{"formula": "beta-Ga2O3", "sg": "C2/m", "case": "B on Ga's site, on the 4i site with 4 O neighbours at a mean 1.85 Å", "xc": "DFT-HSE06", "PL FWHM (300 K, electron capture, initial charge +1) [eV]": 0.74}
{"formula": "(V_O + F) near the interface of amorphous SiO2 with overlying monoclinic HfO2(001)", "case": "at a depth of 0.7 Å in monoclinic HfO2 from interface 1", "xc": "DFT-r2SCAN", "remark": "one site in one model; its rebonding leaves an atom further out short of a bond; not checked against measurements", "Eb(F) at constant q = 0 (vs. free F atom, Eb > 0 means bound) [eV]": 6.72, "binding energy (positive if bound) relative to a free F atom (Fermi level at the CBM of monoclinic HfO2) [eV]": 7.46}
{"formula": "formation of [Zr(C5H7O2)2(H2O)4]²⁺ from [Zr(C5H7O2)(OH)(H2O)4]²⁺ and C5H8O2 in aqueous solution with release of H2O", "case": "ligand, in any protonation state: acetylacetonate", "xc": "ωB97M-V/SMD//B3LYP-D4 with 12 explicit outer waters", "remark": "not checked against measurements, and ωB97M-V/SMD's mean absolute error on binding constants is 2.5 log units", "logarithm of the equilibrium constant (log_10 K) at 25 °C": 7.1, "standard Gibbs free energy of reaction at 25 °C [kJ mol⁻¹]": -40.3}
{"formula": "MFM capacitor at V = 0 (film: Pca21 ZrO2 (001), both electrodes: W (110))", "case": "8 cation planes thick, bcc W strained to fit the film, abrupt single-domain model, polarization counted from cubic fluorite, with 1/2 O added and 1/2 H added for each outermost cation at its top interface, polarized away from the top interface", "xc": "r2SCAN+rVV10", "remark": "the same calculation in HSE06 missed its lab check", "Φn (P pointing away from the interface) [eV]": 1.44, "n-type Schottky barrier with polarisation pointing towards the interface [eV]": 1.89, "depth of the valence-band maximum below the electrode Fermi level (P away from the interface) [eV]": 2.96, "p-type Schottky barrier with polarisation pointing towards the interface [eV]": 2.51}